Calculated properties

* Ca3MnO4 (C2/m), +1% biaxial strain in the (010) plane, other dimensions held: GGA-PBEsol largest atomic spin magnetic moment 4.321 μB, energy difference ΔE with respect to the unstrained lattice 2.084 meV atom⁻¹, average in-plane normal stress (+ tensile, − compressive) 2.773 GPa
* MnS (Cmc21): r²SCAN+rVV10 largest atomic spin magnetic moment 4.161 μB [expt.: MnS (α, Fm-3m): ordered moment 5 μB (for Mn, 4.2 K)]
* MnSnCl6 (R3): rev-vdW-DF2 largest atomic spin magnetic moment 4.395 μB
* Gd2O2Se (P-3m1), [0001] axis strained uniaxially by -3.6%: HSE06 largest atomic spin magnetic moment 6.851 μB